Simulation summary

## orthorhombic MgRu₅Y₆ (No. 71), (001) face, 14.4 Å film
PBEsol results
computed bandgap: 0.00 eV

## orthorhombic Ge₂LaNi (No. 63), (001) face, 6.3 Å film
LDA results
computed bandgap: 0.00 eV

## Hf2ZrTiPt4S16 (C2/m)
rev-vdW-DF2 results
computed bandgap: 0.53 eV

## rhombohedral F₃Ni (No. 148), (112̄0) face, 12.0 Å film
vdW-DF results
computed bandgap: 0.00 eV

## Mg2ZnSi (Amm2), (010) surface, 5.8 Å film
HISS results
computed bandgap: 0.00 eV

## Pt2GeBi (Pbcm), (010) surface, 7.3 Å film
PBEsol results
computed bandgap: 0.00 eV

## tetragonal CLaMo₂Si₂ (No. 123)
v2-sregTM results
computed bandgap: 0.00 eV

## tetragonal CrHf₂Rh (No. 123), (110) face, 4.5 Å film
PBEsol+DMFT results
computed bandgap: 0.00 eV